{"formula": "orthorhombic CaPtGe", "sg": "Pnma", "case": "crystal structure from r2SCAN, cell edges b, a, c in order of increasing length", "xc": "r²SCAN", "ballistic conductance per area (across the (111) plane) [×10¹⁵ S/m²]": 0.458}
{"formula": "gas-phase reaction ZrCp2Me2 + NH3 → ZrCpMe2(NH2) + CpH", "xc": "ωB97M-V//PBE0-D3(BJ)", "remark": "not checked against measurements", "reaction enthalpy at 298 K [kJ/mol]": 110.9, "Gibbs energy of reaction at 298 K and 1 bar [kJ/mol]": 93, "Gibbs energy of reaction at 500 K and 1 bar [kJ/mol]": 81, "Gibbs energy of reaction at 700 K and 1 bar [kJ/mol]": 69}